Computed values

Formula  Space group  Case  Functional  Result
Zr4Zn2In5  No. 10  -  r2SCAN  cell parameter a 7.480 angstrom; length of lattice vector b 3.221 angstrom; c-axis length 9.551 angstrom; conventional-cell β 94.85 degrees
M'-GdTaO4  -  Ge substitutional on Ta (GeTa), 1 in 4  PBEsol  cell parameter a 5.084 angstrom; length of lattice vector b 5.431 angstrom; c-axis length 5.347 angstrom; average bond length at the dopant site (6 nearest neighbors) 2.077 angstrom; relative change in volume per atom -1.357 %
InGa2N2As  P3m1  -  r2SCAN  cell parameter a 3.568 angstrom; c-axis length 17.71 angstrom
In2GaP3  No. 31  Ge substitutional on Ga (GeGa), 1 in 4  r2SCAN  cell parameter a 4.122 angstrom; length of lattice vector b 12.28 angstrom; c-axis length 5.693 angstrom; average bond length at the dopant site (4 nearest neighbors) 2.423 angstrom; relative change in volume per atom 0.860 %